Crystal	Symmetry	Method	ΔHf [eV per atom]
Na₇EuBe₈GeO₃₂As₇	C2, #5	r2SCAN meta-GGA	-2.14
ikunolite (Bi4S3)	R-3m	r2SCAN+rVV10	-0.28
Sn₃Ag₂NiNa₃	P-62m, #189	r2SCAN meta-GGA	-0.14
La₃LiN	Pm-3m, #221	r2SCAN+rVV10	-0.57
Al₆TlZr₆C₉Sb₂	P-3m1, #164	r2SCAN+rVV10	-0.61
Li4CoNi2CuSn4	P21/m	r2SCAN meta-GGA	-0.21
Mo13N24	C2/m	r2SCAN+rVV10	-0.52
AgLa₃Sb₂Te₂	Cc, #9	r2SCAN+rVV10	-1.40